First-principles data

r2SCAN shifted to the HSE06 gap predicts that BaO6Ta2 (space group P4/mmm) has a refractive index n (λ → ∞) of 2.12, a high-frequency dielectric constant of 4.48, a real refractive index (589 nm) of 2.18, a Δn (long-wavelength limit) of 0.019, a birefringence (λ = 589 nm) of 0.023 and a constringence of 25.

r2SCAN+U gives Cu2Mn3NiO24P6 (space group P1) a CBM effective mass of 16.00 mₑ.

r²SCAN gives Fe3IrTa2 (space group P6_3/mmc) a ⟨V_Bader⟩(Ta) of 14.7 Å³, a ⟨V_Bader⟩(Fe) of 11.8 Å³ and a ⟨V_Bader⟩(Ir) of 19.6 Å³.

r²SCAN gives FePd4Zn (space group P4/mmm) a ⟨V_Bader⟩(Fe) of 10.3 Å³, a ⟨V_Bader⟩(Pd) of 16.2 Å³ and a ⟨V_Bader⟩(Zn) of 10.7 Å³.

r2SCAN shifted to the HSE06 gap+SOC gives BaBi3Na3Sr2 (space group Amm2) a refractive index n (λ → ∞) of 3.32, a high-frequency dielectric constant of 11.0, a real refractive index (589 nm) of 3.69, a Δn (long-wavelength limit) of 0.037, a birefringence (λ = 589 nm) of 0.398 and a photon energy at which the direct absorption coefficient reaches 1 μm⁻¹ of 0.67 eV.

r²SCAN predicts that Sc3SnZn2 (space group Cmmm) has a CIE L* of 78, a CIELAB a* of 1, a b* value of 4 and a CIELAB chroma C* of 4.

r²SCAN gives ScTa5C4 (space group C2/m) a volume-normalised absorption cross-section of a small spherical particle in water over 400–700 nm of 14 μm²/μm³ and a volume-normalised absorption cross-section of a small spherical particle in water over 700–1350 nm of 4.7 μm²/μm³.

r²SCAN predicts that In2Pd3Zr (space group P4/mmm) has an enthalpy of formation of -0.62 eV/atom.

r2SCAN+rVV10 shifted to the HSE06 gap gives MgH4S2Cl2 (space group C2/m) a real part of the refractive index at 589 nm with the electric field 43° off the a axis of 1.71, a refractive index nb at 589 nm of 1.78 and a n at 589 nm along the indicatrix axis 45° from the crystallographic c axis of 1.81.

r²SCAN predicts that Li4O6RuSb (space group C2) has a first-neighbor distance r(Sb–O) of 1.99 Å, a first-neighbor distance r(Ru–O) of 2.01 Å and a first-neighbor distance r(Li–O) of 2.09 Å.

r²SCAN predicts that Pt4Rh3Ru2 (space group C2/m) has a principal EFG component Vzz at the Ru site of -0.82 ×10²¹ V/m², a ruthenium electric field gradient (EFG) asymmetry parameter of 0.76, a magnitude of CQ(Ru) of 9.11 MHz and a highest zero-field quadrupole resonance frequency of the Ru nuclei of 2.51 MHz.

r²SCAN gives GeLa2Zn2 (space group C2/m) a ρ of 6.32 g/cc.

r2SCAN+rVV10 predicts that C9H5Cl3N2O (space group P2_1/c) has a first-neighbor distance r(C–H) of 1.08 Å, a first-neighbor distance r(C–N) of 1.29 Å, a first-neighbor distance r(C–O) of 1.34 Å, a minimum C–C interatomic distance of 1.38 Å and a first-neighbor distance r(C–Cl) of 1.73 Å.

r²SCAN predicts that ScAu2In (space group P4/mmm) has a magnitude of CQ(In) of 259 MHz and a highest zero-field quadrupole resonance frequency of the In nuclei of 43.2 MHz.

r2SCAN+rVV10 predicts that HfSeTe (space group P2_1/m) has a CIE L* of 74, a CIELAB a* of -5, a b* value of 21 and a CIELAB chroma C* of 21.

r²SCAN gives B4Co4Sm (space group P4_2/n) a maximum ρλ over the transport axes of 50.4 ×10⁻¹⁶ Ω m².